Calculated properties

formula, symmetry, case, method, remark, result
monoclinic ZrO2, P21/c, "Ca on Zr's site next to F on O's site, charge 0, spin 1/2, on the O site with 3 Zr at a mean 2.09 Å, about C1 symmetry, nucleus: Zr with 7 O at 1.99 to 2.35 Å, 2.14 Å from the atom with the most spin", hybrid DFT (HSE06), this charge is never the stable one; the isotropic part is numerically unsure by about 3 MHz; the isotropic part lacks core polarization, A(⁹¹Zr) principal value (smallest in magnitude) 10.3 MHz; intermediate-magnitude principal value of the ⁹¹Zr hyperfine tensor 15.3 MHz; A(⁹¹Zr) principal value (largest in magnitude) 16.7 MHz
bare Si(001)(2×1) in a four-dimer periodic model, -, "neutral In atom on Si's site, in-plane supercell area 1.18 nm²", HSE06-D3(BJ)//r²SCAN+rVV10, r2SCAN+rVV10 missed its lab check; its electronic state is in doubt; may include the trapping of the dopant's carrier, "E_seg(9→1), top layer, negative = favourable -1.71 eV; segregation energy from the ninth to the second atomic layer, negative if favourable -1.01 eV; segregation energy to the 3rd atomic layer from the 9th, between the dimer rows (negative = energetically favored) -0.52 eV; E_seg(9→3), site below a dimer row, negative = favourable -0.92 eV; ΔE(9→4) between dimer rows, negative when favorable -0.33 eV; energy change on moving the atom from the ninth to the fourth layer, beneath a dimer row -0.23 eV"
wet chemical oxidation of the Cd-Se bond in CdSe (cluster model Cd(OH)(H2O)2-SeH) by aqueous Br2, -, "microsolvated by 3 additional H2O, c(etchant) = 1 mol/L, oxidation in multiple steps", PBE0-D3(BJ)/SMD//B3LYP-D4, "this method missed its lab check; no saddle was found, so a constrained structure stands in for it; in ωB97M-V/SMD it lies below a neighboring minimum, so is no barrier from that side; includes the metal's uptake of water; the metal may hold too few waters", "ΔG_TS2 (Br-Br breaking, T = 25 °C, relative to the free reactants) -45.8 kJ/mol"
amorphous InGaZnO_x (In/Ga/Zn molar ratio 2/1/3), -, "O atom (neighbours Zn at 1.92 Å (which has 4 O), Zn at 2.02 Å (4 O), In at 2.16 Å (5 O), Zn at 2.16 Å (4 O); 2.25 Å from the defect) at an O vacancy (charge 0; the missing O was bonded to 3 In and 1 Zn; nearest metals In at 1.9 Å, Zn at 2.3 Å, In at 2.4 Å, In at 2.5 Å and Zn at 2.8 Å)", r²SCAN with a full core hole, such values missed their lab check; a learned potential made the glass; it may ionize in a larger cell, oxygen K-edge absorption threshold shift ΔE relative to the same atom in the absence of the defect -0.16 eV; E_centroid(with defect) − E_centroid(without defect) for the same atom's O K-edge absorption -0.46 eV
clean Si(100)-p(2×2) buckled-dimer surface after addition of 5.1 Br atoms per nm², -, "recoil ejection of SiBr from the surface, recoil group: whole SiBr, direction: outward normal, Si-Si bonds to surface: 3, depth of group's Si below highest atom: 2.10 Å, cell: 1.18 nm², temperature: 0 K", PBEsol on r²SCAN geometries, the same calculation in r2SCAN missed its lab check on differences between elements' cohesive energies, "E_removal (neutral SiBr to infinite separation, unrelaxed) 6.00 eV"
intermediate species in the vapor-phase ligand exchange of TaHBr4 with BH3 producing TaH2Br3 and BH2Br, -, "singlet, with both the reactant and the product bonds", ωB97X-D3(BJ), -, Ta-Br bond length (bond that breaks during the reaction) 2.70 angstrom; Mayer bond order of the Ta–Br bond broken in the reaction 0.51; B-H bond length (bond that breaks during the reaction) 1.27 angstrom; Mayer bond order of the B–H bond broken in the reaction 0.60; Ta-H bond distance (bond that forms during the reaction) 1.97 angstrom; Mayer bond order for the tantalum–hydrogen bond established in the course of the reaction 0.33
the gas-phase dissociation ScCl2(OSiMe3)⁻ → ScCl2⁻ + OSiMe3, -, -, ωB97M-V//ωB97X-D3(BJ), "not checked against measurements; unsure, as CCSD(T) disagrees", 0 K dissociation energy 5.61 eV
α-cristobalite SiO2(101) with 4.9 single silanols per nm², -, "reaction In-O-H* + InMe3 → In-O-InMe2* + CH4 (next cycle's ligand exchange; following O-H* + InMe3 → O-InMe2* + CH4 and then O-InMe2* + H2O → O-InMe(OH)* + CH4 and then O-InMe(OH)* + H2O → O-In(OH)2* + CH4; the grafted In is bonded to one O and one OH of the surface), 1.63 nm² cell", transition-state theory on rev-vdW-DF2//r²SCAN+rVV10, r2SCAN+rVV10 missed its lab check on barriers; the reference surface relaxed to a lower form; the starting fragment isn't quite the equation's, "log_10 r for barrier crossing from the gas phase (r in s⁻¹ per unoccupied site, p = 1 Torr, T = 100 °C) -0.5; log_10 r for barrier crossing from the gas phase (r in s⁻¹ per unoccupied site, p = 1 Torr, T = 200 °C) -0.5; log_10 r for barrier crossing from the gas phase (r in s⁻¹ per unoccupied site, p = 1 Torr, T = 300 °C) -0.6; log_10 r for barrier crossing from the gas phase (r in s⁻¹ per unoccupied site, p = 1 Torr, T = 400 °C) -0.6; decadic logarithm of the unimolecular rate constant (s⁻¹) for reaction of the adsorbed complex at 100 °C 4.2; decadic logarithm of the unimolecular rate constant (s⁻¹) for reaction of the adsorbed complex at 200 °C 5.9"
2H-tungsten(IV) selenide, -, "V(W)–H(i) pair, 2H polytype, at the measured lattice, charge -2, Cs but nearly C2v symmetry, atom: the defect's H, with 2 W as neighbours", DFT (r2SCAN), -, single-atom spring constant k_max along the stiffest direction with all other atoms clamped 5.66 eV/Å²; middle eigenvalue of the on-site force-constant matrix with all other atoms held fixed 5.21 eV/Å²; smallest eigenvalue of the on-site force-constant matrix with all other atoms held fixed 2.51 eV/Å²; E_ZP(H) − E_ZP(D) in the harmonic approximation 59 meV
4H-carborundum, No. 186, "Os(Si), 4H polytype, charge +2, spin 1, on the quasi-cubic site of Si, about C3v symmetry, nucleus: C with 3 Si at 1.92 to 1.94 Å and 1 Os at 1.94 Å, 1.94 Å from the atom with the most spin, mean of 3 alike", r²SCAN on HSE06 geometries, in a test radical the isotropic part was over 25% off the all-electron value, isotropic HFCC for ¹³C -3.90 MHz; dipolar ¹³C hyperfine coupling constant T (A∥ = a_iso + 2T) -1.69 MHz
NiSi2 (nickel disilicide), No. 225, "Hf(Ni), element-rich limits at μ_i = μ_i(pure element) or where a vacancy formation energy reaches zero, other compounds neglected", PBEsol on r²SCAN geometries, not checked against measurements, "solution energy of Hf under Ni-rich conditions, relative to bulk Hf 3.40 eV; solution energy of Hf under Si-rich conditions, relative to bulk Hf 2.05 eV"
SiO2 on the polar faces of GaN, -, added Si atom (bonded to 3 N at 1.76 to 1.80 Å; 0.9 Å into the GaN from the interface at the Ga face (0001) of GaN) at a Ga dangling bond (backed by three N) with Si in place of the Ga (charge +1; spin moment 1 μB; 0.9 Å into the GaN from the interface at the Ga face (0001) of GaN) in a stack, hybrid DFT (HSE06), one small model of the interface, net charge on Si from ground-state IAO population analysis 1.13 e
interfacial diffusion of O at the Cu(111)/α-Al2O3(0001) coincidence interface with Al termination, -, "near-coincidence 13:4 cell, rotated through 13.9°, Al2O3 layer under -4.2% and -4.2% in-plane strain", DFT (PBEsol), the same calculation in r2SCAN missed its lab check; an idealized interface; the cell's two interfaces act on each other across the thin layer, "segregation energy, E_seg, with respect to the most stable bulk site in Cu (negative for attraction) -2.57 eV"
gas-phase dissociative ionization e⁻ + Mo(NtBu)2(NMe2)2 → Mo(NtBu)2(NMe2) + NMe2⁺ (rearranged) + 2 e⁻, -, -, r²SCAN-D4//ωB97X-D3(BJ), not checked against measurements, thermodynamic threshold energy at 0 K 9.05 eV
amorphous InGaZnO_x (In/Ga/Zn molar ratio 2/1/1), -, "O atom (bonded to 1 In, 1 Ga and 1 Zn; 3.94 Å from the defect) at an O vacancy (charge +2; the missing O was bonded to 1 In and 2 Ga; nearest metals Ga at 1.7 Å, Ga at 2.2 Å, In at 2.3 Å, Zn at 3.1 Å and In at 3.3 Å)", LAK on r²SCAN geometries, such values missed their lab check; a learned potential made the glass; includes a lasting rearrangement of the glass, ¹⁷O quadrupole coupling C_Q (eQV_zz/h) 5.52 MHz
Ta2C (ditantalum carbide), No. 164, "Cr solute, element-rich limits at μ_i = μ_i(pure element) or where a vacancy formation energy reaches zero, other compounds neglected", PBEsol on r²SCAN geometries, not checked against measurements, "activation energy for interstitial diffusion at equilibrium under Ta-rich conditions, referenced to the most stable site 6.37 eV; activation energy for interstitial diffusion at equilibrium under C-rich conditions, referenced to the most stable site 7.37 eV"
non-crystalline In-Ga oxide of metal composition In:Ga = 3:1, -, "In atom (bonded to 6 O; 3.77 Å from the defect) at an O vacancy holding one H (charge +1; as H on metal; the missing O was bonded to 3 In and 1 Ga; nearest metals In at 2.0 Å, In at 2.4 Å, Ga at 2.5 Å, In at 2.6 Å and In at 2.8 Å)", LAK on r²SCAN geometries, "such values missed their lab check, which had only other elements; a learned potential made the glass; includes a lasting rearrangement of the glass; the sign means little, as η is near 1", QCC C_Q for In-115 -161 MHz
scission of the B–O bond in the borosilicate glass model cluster B(OH)2-OSi(OH)3 by aqueous HF2⁻, -, "associative pathway, 2 additional explicit waters, etchant concentration 1 mol/L", DLPNO-CCSD(T)/CBS//B3LYP-D4 plus ωB97M-V/SMD solvation, this method missed its lab check; the change with temperature is unreliable, base-10 logarithm of the per-bond Eyring rate in s⁻¹ at 80 °C and an etchant concentration of 1 mol L⁻¹ 3.0
cubic yttrium sesquioxide, -, "Ge(Y), 6-fold O-coordinated Y site, mean distance 2.28 Å, total magnetic moment 0 μB for q = +1 and 1 μB for q = 0", r²SCAN + one-dimensional multiphonon theory with HSE06 coupling, "one charge is never the lowest (negative U); the carrier changes its orbital on the way; one vibration describes it poorly; the host also self-traps holes; such values missed their lab check badly, and real capture can be far faster", "direct non-radiative multiphonon capture cross-section for holes at 300 K, defect initially in charge state 0 1.8e-19 cm²"
reaction RuCl2(CO)3* → RuCl(CO)3* + Cl* on Al-terminated RuAl(100) precovered with 5.6 CH3 per nm², -, slab cell with a surface area of 1.07 nm², optB88-vdW//rev-vdW-DF2, "the same calculation in rev-vdW-DF2 missed its lab check on clean surfaces' barriers; the layer rearranges into a higher form than its reference, and a lower one may exist", activation energy (E_a) relative to the adsorbed reactant state 0.51 eV
"clean NiSi(010) (Pnma setting, b the shortest axis)", -, "surface Si atom (bonded to 4 Ni and Si, and to Pt of the adsorbate; 0.1 Å below the adsorbate-free surface's top heavy atom) beside reacted Pt(MeCp)Me3 (split into C2H6Pt (on Ni and Si), C6H7 (on Ni and Si) and CH3 (on Si)), θ = 0.89 nm⁻²", r²SCAN on r²SCAN+rVV10 geometries, "the thin slab distorts; the surface is metastable, as it has a lower form; other products may be lower", "atoms-in-molecules (AIM) charge on Si in the ground state 0.71 e; final-state Bader charge of Si, including the core-hole charge -0.19 e"
bare amorphous Al2O3, -, "B atom (in BCl2; bonded to 2 Cl, and to 2 O of the surface) of reacted BCl3 (split into BCl2 (on Al and O) and Cl (on Al)), coverage 0.90 per nm²", r²SCAN ΔSCF on r²SCAN+rVV10 geometries, "its lab check passed, but had no case like this; one small patch, and a learned potential made the glass; other products may be lower", "B 1s BE (vs. E_vac of the adsorbate-free surface, one-point calibration to experiment) 199.26 eV"
gas-phase ligand exchange between Mo(N(CH3)2)4 and AlH3 yielding MoH(N(CH3)2)3 and AlH2(N(CH3)2), -, -, r²SCAN-D4//ωB97X-D3(BJ), not checked against measurements, enthalpy of reaction at 298 K -29.6 kJ/mol
Ca-substituted polar orthorhombic ZrO2 with Ca on 6.25% of cation sites and 3.12% of the O sites vacant to compensate it, -, "epitaxial constraint: polar phase (001), biaxial strain -2%, orientation of lowest energy for this phase, 1 SQS, Zr30Ca2O62", DFT (PBEsol), not checked against measurements, computed energy band gap (counting any defect levels) 3.72 eV
"rock-salt (B1) MgO in which 2 Mg are replaced by Ti and 2 Mg are removed, per 16 formula units", -, "zero-stress geometry in C2/m, lowest-energy atomic arrangement found, axes chosen so that a_pc ≤ b_pc ≤ c_pc", PBEsol on r²SCAN+rVV10 geometries, not checked against measurements, mean Z*_aa(O) -2.13 e; site-averaged b-axis Born effective charge of oxygen -2.10 e; ⟨Z*_cc⟩ of O -2.06 e
lone Mo adatom at a step of Pt(100) whose edge runs along a close-packed row, -, -, r²SCAN+rVV10, "this method missed its lab check on barriers; the adatom is metastable, as it's lower once it enters or rearranges the surface; it may sink or react before it hops; functionals disagree on its spin", "upper-terrace surface diffusion activation energy, hop mechanism 1.708 eV; hop barrier for an adatom attached at the step's foot, moving along the step 1.095 eV; interlayer hopping barrier E_a, upper step edge → lower terrace 1.722 eV; ES barrier for descent by hopping, E_saddle(step) − E_saddle(terrace) 0.321 eV; saddle-point energy for step descent by exchange relative to the terrace-diffusion saddle point -1.143 eV"
"*MoBr4 → *MoBr3 + *Br on CO*-precovered Mo(110), 10.7 CO* nm⁻²", -, slab cell with a surface area of 1.12 nm², r²SCAN+rVV10//rev-vdW-DF2, the same calculation in rev-vdW-DF2 missed its lab check on clean surfaces' barriers; the clean surface's value is doubtful; it binds differently on the clean surface, "coverage-induced shift of the transition-state energy from its clean-surface value, both relative to the gas phase 5.25 eV"
"P-doped InGaZnO4 (R3m, 11.1% of Zn sites substituted, 1.4×10²¹ cm⁻³)", -, "non-SOC calculation, crystal with distinct Ga and Zn layers, ordered array of charge-neutral dopants, local symmetry C_s, undoped lattice constants from r2SCAN", TASK on r²SCAN geometries, "not checked against measurements; the host is distorted throughout the cell; another form is close in energy, and other methods may prefer it", Fermi level relative to the conduction band minimum of the undoped host at the same electron concentration with a jellium background 1.262 eV
a Si dangling bond (backed by two Si and one O) near the interface of SiO2 on Si(001), -, "1.2 Å into the Si from interface 1, total charge 0, reaction: Si-H + NH3 → Si-NH2 + H2", r²SCAN + harmonic transition-state theory, one path at one site in one model; only H's modes are counted; no tunnelling; not checked against measurements, "hydrogen-to-deuterium isotope effect on the forward reaction rate at 125 °C 4.8; hydrogen-to-deuterium isotope effect on the forward reaction rate at 400 °C 2.7; kinetic isotope effect on the reverse rate constant, k_H/k_D, at 125 °C 2.2; kinetic isotope effect on the reverse rate constant, k_H/k_D, at 400 °C 2.1"
dissociation of RuO(chd)* into RuO* and chd* on Ru(0001), -, "chd: 1,3-cyclohexadiene", harmonic transition-state theory on rev-vdW-DF2, "this method missed its lab check on barriers; an adsorbate's ring lies on the surface, and has nearly left its metal; the barrier may be too low, as DFT didn't follow the whole path", log10 of the forward rate constant in s⁻¹ at 200 °C 3.5; log10 of the forward rate constant in s⁻¹ at 300 °C 5.2; log10 of the forward rate constant in s⁻¹ at 400 °C 6.4
As on Ga's site near the interface of HfO2 on GaAs(110), -, "1.1 Å into the GaAs from interface 2, the lower (110) face of GaAs against HfO2, at a site bonded to 3 As + 1 O", hybrid DFT (HSE06), one site in one model; a metastable level; includes a wider rearrangement of the stack; not converged with the cell's size; this method missed its lab check, "E_t − E_v (0/-1), GaAs 1.18 eV; trap level (0/-1) below E_C of GaAs 0.07 eV; thermodynamic charge-state transition energy (0/-1) measured from the valence band top of amorphous HfO2 4.29 eV; thermodynamic transition level (0/-1), energy below the conduction band minimum of amorphous HfO2 1.26 eV"
V2N (divanadium nitride), No. 162, Os(i), DFT (r2SCAN), not checked against measurements, heat of solution of Os from bulk osmium 5.45 eV